{"formula": "V_O with added N near the a-SiO₂/a-InGaZnO₄ interface", "case": "3.3 Å into the a-InGaZnO₄ from interface 1", "xc": "hybrid DFT (HSE06)", "remark": "one site in one model", "net spin moment, q = 0 [μB]": 1, "nearest-neighbour distance of the N atom (N–Ga), q = 0 [Å]": 1.909, "IAO charge of the N atom, charge state 0 [e]": -0.84, "maximum Hirshfeld spin moment on a single atom (N), charge state 0 [μB]": 0.79}